Simulation summary

FeTaO4 in No. 119 ((001)-plane biaxial strain: -2.4%) was studied in HSE06 hybrid DFT, where its atomic volume equals 12.2 Å^3/atom. Within SevenNet-l3i5 (machine-learned potential), CdZnSn2Sb4 in I-4 is found to have a shear modulus (VRH average) of 9.45 GPa, a Young's modulus (Voigt–Reuss–Hill average) of 26.18 GPa, an elastic constant C11 of 47.10 GPa, an elastic constant C12 of 33.49 GPa, an elastic constant C13 of 33.36 GPa and an elastic constant C33 of 48.25 GPa. Li2GeSe3 in No. 44 ((001)-plane biaxial strain: -1%) was studied in r2SCAN meta-GGA (remark: without LO-TO splitting), where its top zone-centre optical mode equals 369 1/cm. Within DFT-LDA, Sr2Au in Fm-3m (on the lattice of Sr2Ir) is found to have a DOS near EF (about ±0.2 eV) of 0.842 states/eV per atom and a mean magnitude of the group velocity on the Fermi surface of 4.751 10⁵ m/s.